cubic monostrontium ruthenate, 5 GPa / PET-OMat-S (machine-learned potential) / relative enthalpy ΔH vs. the Cmcm polymorph 8.780 meV/atom